First-principles data

Compound	Space group	System	Functional	Remark	Result
CaPtFeGe2	I-4m2	on the lattice of CaCuFeGe2	AM05	-	D(E) averaged from about 0.2 eV below to about 0.2 eV above EF 0.476 states/eV per atom
Pb5CdSe3S3	#123	-	HSE06	-	calculated energy gap 0.8 eV
MgGa2SSe3	#1	-	PET-OMat-S+D3(BJ) (machine-learned potential)	-	E_form -0.8 eV/atom
half-Heusler YNiBi	-	-	PBEsol	without LO-TO splitting	highest Γ-point phonon frequency 185 cm-1
TaTiRu2	#51	-	r2SCAN	-	maximum first-shell Ta–neighbour separation r_max 3.207 angstrom
Ir3Co4	R3m	-2% uniaxial strain along [1-100]	PBEsol	-	lattice parameter a 2.587 angstrom; c lattice constant 43.46 angstrom; calculated density 15.86 g cm⁻³; mean distance to the closest neighbouring atom 2.508 angstrom; shortest Co nearest-neighbour distance 2.434 angstrom; maximum first-shell Co–neighbour separation r_max 2.639 angstrom
Mg2SnS4	#121	+1.2% biaxial strain in the (100) plane	HSE06	-	volume per atom 26 A^3/atom
Pd2AgAuZn	#63	-	HSE06	-	calculated energy gap 0.0 eV
UMo6S8	#148	+2% biaxial strain in the (10-10) plane	PBEsol+D3(BJ)-ATM	-	total magnetic moment per atom 0.1 μB/atom
CdGeP2	#8	-	r2SCAN	-	D(E) averaged from about 0.4 eV below to about 0.4 eV above EF 0.221 states/eV per atom
ScV2	P6/mmm	-	LDA	-	volume per atom 15 A^3/atom
Zr3NiO	#63	+1.5% biaxial strain in the (010) plane	r2SCAN	-	maximum first-shell Ni–neighbour separation r_max 2.669 angstrom; strain perpendicular to the (010) plane -1.178 %